RPBE predicts that the WC-type VN (10-10) surface (slab: large) has a ΔE_N (RPBE) of -0.99 eV.
RPBE gives the β-CeZnPO (0001) surface a ΔE_N (RPBE) of 1.90 eV.
RPBE gives the (101) surface of Sr3Pt2Cu (space group Pnma) a ΔE_N (RPBE) of 0.81 eV.
RPBE predicts that the monoclinic Sc3Te2Se2 (001) surface (space group C2/m) has a ΔE_N (RPBE) of -0.11 eV.
RPBE predicts that the orthorhombic LaZn3In (110) surface (space group Cmme) (remark: relaxed again to a volume 8% larger than its try's) has a ΔE_N (RPBE) of -0.10 eV.
RPBE predicts that the monoclinic V5Se8 (11-1) surface (space group C2/m) has a ΔE_N (RPBE) of 1.50 eV.
RPBE predicts that the (010) surface of PrGeBi (space group Cmcm) has a ΔE_N (RPBE) of -0.16 eV.
RPBE predicts that the tetragonal CaFeP (001) surface (space group P4/nmm) has a ΔE_N (RPBE) of -0.46 eV.
RPBE gives the (103) surface of PuCo2Si2 (space group I4/mmm) a ΔE_N (RPBE) of -1.10 eV, a ΔE_O (RPBE) of -1.85 eV and a difference in energy of adsorption (N minus O) at the GGA-RPBE level of 0.75 eV.
RPBE predicts that the (100) surface of Sc4AsS3 (space group I4/mmm) has a ΔE_N (RPBE) of 0.70 eV.
RPBE predicts that cubic BaCuGa (space group P2_13) has a ΔE_N (RPBE) of -0.06 eV.
RPBE gives the hexagonal YSi2 (10-11) surface a ΔE_N (RPBE) of -0.31 eV.
RPBE gives rhombohedral LiNi3Ga4 (space group R-3m) a ΔE_N (RPBE) of 0.82 eV.
RPBE gives Y3Ni4P4 (space group Immm) a ΔE_N (RPBE) of -0.39 eV.
RPBE gives the orthorhombic Sr7Ge3O2 (010) surface (space group Cmmm) a ΔE_N (RPBE) of -0.05 eV.
RPBE predicts that monoclinic Sc6SiS5 (space group C2/m) has a ΔE_N (RPBE) of -0.43 eV.
RPBE predicts that the orthorhombic YPd4Si2 (410) surface (space group Pnma) has a ΔE_N (RPBE) of -0.24 eV.
RPBE gives the orthorhombic Nd4Ni3Ga (001) surface (space group Pmm2) a ΔE_N (RPBE) of -0.90 eV.
RPBE gives rhombohedral Ca2Pd3Ge (space group R-3m) a ΔE_N (RPBE) of 0.96 eV.
RPBE gives Ta5W3 (space group P4/mmm) (remark: −2.00 eV on another face) a ΔE_N (RPBE) of -2.47 eV.
RPBE gives the CsCl-type TiCo (110) surface a ΔE_N (RPBE) of -1.76 eV.
RPBE gives the tetragonal Nb2MoB2 (201) surface (space group P4/mbm) a ΔE_N (RPBE) of -1.39 eV.
RPBE gives the orthorhombic La3Mn4Sn4 (101) surface (space group Immm) (slab: large) a ΔE_N (RPBE) of -1.81 eV, a ΔE_O (RPBE) of -2.12 eV and a difference in energy of adsorption (N minus O) at the GGA-RPBE level of 0.307 eV.
RPBE gives the (010) surface of Sc5As4Se (space group Immm) a ΔE_N (RPBE) of 0.79 eV.